Compound & Space group & Method & Result \\
\hline
V5WMo6 & Immm & r²SCAN & imaginary part of the interband dielectric function at 0.5 eV 51; imaginary part of the interband dielectric function at 0.75 eV 34; imaginary part of the interband dielectric function at 1 eV 32; imaginary part of the interband dielectric function at 1.25 eV 33; imaginary part of the interband dielectric function at 1.5 eV 31; imaginary part of the interband dielectric function at 2 eV 26 \\
monoclinic palladium gold telluride Pd₃AuTe₈ & C2/m & r2SCAN+rVV10 & imaginary part of the interband dielectric function at 3 eV 5.8; imaginary part of the interband dielectric function at 5 eV 3.9 \\
orthorhombic Ca-In-Ga compound Ca₃In₃Ga₈ & Immm & r²SCAN & imaginary part of the interband dielectric function at 3 eV 19; imaginary part of the interband dielectric function at 5 eV 4.5 \\
La3Tl5 & Cmcm & r²SCAN & imaginary part of the interband dielectric function at 3 eV 12; imaginary part of the interband dielectric function at 5 eV 6.1 \\
trigonal Zr-Cu-Zn compound Zr₂CuZn₆ & P-3m1 & r²SCAN & imaginary part of the interband dielectric function at 3 eV 13; imaginary part of the interband dielectric function at 5 eV 9.6 \\
hexagonal Ba-Rh-Al compound BaRh₂Al₉ & P6/mmm & r²SCAN & imaginary part of the interband dielectric function at 3 eV 17; imaginary part of the interband dielectric function at 5 eV 7.1 \\
rhombohedral Zr₃NbC₂N₂ & R-3m & r²SCAN & imaginary part of the interband dielectric function at 3 eV 3.9; imaginary part of the interband dielectric function at 5 eV 11 \\
Sr3AgAl3 & C2/m & r²SCAN & imaginary part of the interband dielectric function at 3 eV 6.8; imaginary part of the interband dielectric function at 5 eV 4.0 \\
tetragonal Fe-Pt-Ag compound FePt₆Ag & P4/mmm & r²SCAN & imaginary part of the interband dielectric function at 3 eV 12; imaginary part of the interband dielectric function at 5 eV 4.8 \\
tetragonal yttrium nickel boride YNi₄B₂ & P4₂/mnm & r²SCAN & imaginary part of the interband dielectric function at 0.5 eV 72; imaginary part of the interband dielectric function at 0.75 eV 43; imaginary part of the interband dielectric function at 1 eV 36; imaginary part of the interband dielectric function at 1.25 eV 43; imaginary part of the interband dielectric function at 1.5 eV 37; imaginary part of the interband dielectric function at 2 eV 20 \\
cubic Ta-Ni-Pt-Zn compound TaNiPtZn & F-43m & r²SCAN & imaginary part of the interband dielectric function at 0.5 eV 45; imaginary part of the interband dielectric function at 0.75 eV 59; imaginary part of the interband dielectric function at 1 eV 27; imaginary part of the interband dielectric function at 1.25 eV 14; imaginary part of the interband dielectric function at 1.5 eV 12; imaginary part of the interband dielectric function at 2 eV 24 \\
tetragonal barium magnesium platinum germanide Ba₂MgPt₃Ge₄ & P-4m2 & r²SCAN & imaginary part of the interband dielectric function at 3 eV 6.4; imaginary part of the interband dielectric function at 5 eV 6.6 \\
tetragonal zirconium nickel arsenide Zr₄Ni₃As₈ & P-4m2 & r²SCAN & imaginary part of the interband dielectric function at 3 eV 15; imaginary part of the interband dielectric function at 5 eV 9.6 \\
orthorhombic Ca-Rh-Cu-Ga compound Ca₂RhCuGa & Imm2 & r²SCAN & imaginary part of the interband dielectric function at 0.5 eV 75; imaginary part of the interband dielectric function at 0.75 eV 43; imaginary part of the interband dielectric function at 1 eV 22; imaginary part of the interband dielectric function at 1.25 eV 15; imaginary part of the interband dielectric function at 1.5 eV 9.4; imaginary part of the interband dielectric function at 2 eV 11 \\
orthorhombic tungsten nickel silicide WNi₂Si₃ & Pmc2₁ & r²SCAN & imaginary part of the interband dielectric function at 0.5 eV 18; imaginary part of the interband dielectric function at 0.75 eV 13; imaginary part of the interband dielectric function at 1 eV 14; imaginary part of the interband dielectric function at 1.25 eV 20; imaginary part of the interband dielectric function at 1.5 eV 23; imaginary part of the interband dielectric function at 2 eV 17 \\
orthorhombic Sr-La-Cu compound SrLaCu₁₀ & Pmmm & r²SCAN & imaginary part of the interband dielectric function at 0.5 eV 113; imaginary part of the interband dielectric function at 0.75 eV 59; imaginary part of the interband dielectric function at 1 eV 33; imaginary part of the interband dielectric function at 1.25 eV 20; imaginary part of the interband dielectric function at 1.5 eV 14; imaginary part of the interband dielectric function at 2 eV 8.8 \\